Crystal  System  Method  Remark  Transition-state energy (relative to the free gas and the empty glass) [eV]  Activation barrier (from the molecule's lowest state beside the bond) [eV]
SiO2 glass of ordinary density modelled by the bond-switching method  reaction Si-O + H2O → Si-OH + H-O of one molecule with one Si-O bond, one typical bond, r = 1.6 Å, θ(Si–O–Si) = 156°, nearest neighbors of attacked Si: 4 O, of leaving O: 2 Si  r2SCAN+rVV10  barely checked against measurements; the glass is a bond-switching model; probably about 0.2 eV too low, to judge by coupled cluster on molecules  1.53  2.08